First-principles data

r2SCAN+rVV10 run on Ba2Sb [No. 139] finished: rms displacement along one axis at 0 K (Ba) = 0.047 Å, rms displacement along one axis at 0 K (Sb) = 0.044 Å
r2SCAN+U run on Co3Cr4(PO4)6 [No. 2] finished: rms displacement along one axis at 0 K (Co) = 0.042 Å, rms displacement along one axis at 0 K (Cr) = 0.036 Å, rms displacement along one axis at 0 K (P) = 0.037 Å, rms displacement along one axis at 0 K (O) = 0.055 Å
r²SCAN run on MgRuF6 [No. 148] finished: rms displacement along one axis at 0 K (Mg) = 0.052 Å, rms displacement along one axis at 0 K (Ru) = 0.034 Å, rms displacement along one axis at 0 K (F) = 0.064 Å
r2SCAN+rVV10 run on SiS2 [P21/c] finished: rms displacement along one axis at 0 K (Si) = 0.052 Å, rms displacement along one axis at 0 K (S) = 0.058 Å
r2SCAN+rVV10 run on In2AlSb3 [No. 119] finished: rms displacement along one axis at 0 K (In) = 0.043 Å, rms displacement along one axis at 0 K (Al) = 0.056 Å, rms displacement along one axis at 0 K (Sb) = 0.040 Å
r²SCAN run on Ta3Al3C [No. 227] finished: rms displacement along one axis at 0 K (Ta) = 0.028 Å, rms displacement along one axis at 0 K (Al) = 0.047 Å, rms displacement along one axis at 0 K (C) = 0.050 Å
r²SCAN run on La2Rh3Sn5 [Ibam] finished: rms displacement along one axis at 0 K (La) = 0.038 Å, rms displacement along one axis at 0 K (Rh) = 0.039 Å, rms displacement along one axis at 0 K (Sn) = 0.037 Å
r2SCAN+U run on MgScMoO4 [No. 74] finished: rms displacement along one axis at 0 K (Mg) = 0.049 Å, rms displacement along one axis at 0 K (Sc) = 0.040 Å, rms displacement along one axis at 0 K (Mo) = 0.032 Å, rms displacement along one axis at 0 K (O) = 0.052 Å
r²SCAN run on Li2SrGeS4 [I-42m] finished: rms displacement along one axis at 0 K (Li) = 0.095 Å, rms displacement along one axis at 0 K (Sr) = 0.046 Å, rms displacement along one axis at 0 K (Ge) = 0.041 Å, rms displacement along one axis at 0 K (S) = 0.055 Å
r²SCAN run on BaZn3(BO3)2F2 [P-3] finished: rms displacement along one axis at 0 K (Ba) = 0.040 Å, rms displacement along one axis at 0 K (Zn) = 0.042 Å, rms displacement along one axis at 0 K (B) = 0.053 Å, rms displacement along one axis at 0 K (O) = 0.057 Å, rms displacement along one axis at 0 K (F) = 0.068 Å
r²SCAN run on ZrCuGe2 [P4/nmm] finished: rms displacement along one axis at 0 K (Zr) = 0.035 Å, rms displacement along one axis at 0 K (Cu) = 0.043 Å, rms displacement along one axis at 0 K (Ge) = 0.040 Å
r2SCAN+rVV10 run on CaMn8S16 [No. 164] finished: rms displacement along one axis at 0 K (Ca) = 0.055 Å, rms displacement along one axis at 0 K (Mn) = 0.043 Å, rms displacement along one axis at 0 K (S) = 0.052 Å
r2SCAN+U run on Mn-cordierite (Mn2Al4Si5O18) finished: rms displacement along one axis at 0 K (Mn) = 0.045 Å, rms displacement along one axis at 0 K (Al) = 0.044 Å, rms displacement along one axis at 0 K (Si) = 0.041 Å, rms displacement along one axis at 0 K (O) = 0.059 Å
r²SCAN run on Y6PtO12 [No. 148] finished: rms displacement along one axis at 0 K (Y) = 0.035 Å, rms displacement along one axis at 0 K (Pt) = 0.025 Å, rms displacement along one axis at 0 K (O) = 0.056 Å
r²SCAN run on hexagonal Y(OH)3 [P63/m] finished: rms displacement along one axis at 0 K (Y) = 0.037 Å, rms displacement along one axis at 0 K (O) = 0.062 Å, rms displacement along one axis at 0 K (H) = 0.152 Å
r2SCAN+rVV10 run on Sr5Br8Cl2 [No. 85] finished: rms displacement along one axis at 0 K (Sr) = 0.047 Å, rms displacement along one axis at 0 K (Br) = 0.051 Å, rms displacement along one axis at 0 K (Cl) = 0.057 Å